* Mg5Zn3SSe7 (R3m): vdW-DF-cx CBM effective mass 0.16 mₑ
* rhombohedral ordered InP₀.₅Sb₀.₅ (No. 160), (112̄0) in-plane biaxial strain of -0.8%: DFT-PBEsol average DOS within approximately ±0.2 eV of the Fermi level 0.049 states/eV per atom, strain energy per atom 1.171 meV/atom, ⟨σ∥⟩ (tension positive) -0.785 GPa